Calculated properties

bare (100) face of MgO, surface Mg atom (bonded to 5 O, and to N of the adsorbate; 0.2 Å above the adsorbate-free surface's top heavy atom; one of 3 alike) beside intact adsorbed Hf(NMe2)4, θ = 0.71 nm⁻²; r²SCAN ΔSCF on r²SCAN+rVV10 geometries (remark: its lab check passed, but had no case like this; its calibration, in a metal, may not carry over); Mg 2p3/2 core-electron binding energy (CEBE) from the adsorbate-free substrate's vacuum level on a scale anchored to one measured line: 53.51 eV